{"formula": "RaCo2CmO5", "sg": "P4/mmm", "xc": "r2SCAN+U", "DOS at EF with SOC [per eV per atom]": 0.37}